First-principles data

AuAgPb3 (space group C2), ε_[001] = -1.5%, uniaxial by PET-MAD-S 1.6 (machine-learned potential) → V/N 26.6 Å^3/atom
Hf2TiCN2 (space group I4mm), biaxial ε_∥ = -1%, (001) plane by MACE-MPA-0 (machine-learned potential) → V/N 11.1 Å^3/atom
GaAl6As6Sb (space group R3m), -1.5% biaxial strain in the (0001) plane by PBE → V/N 23.9 Å^3/atom
PdNi (space group R-3m), biaxial ε_∥ = +1%, (0001) plane by LDA → V/N 12.5 Å^3/atom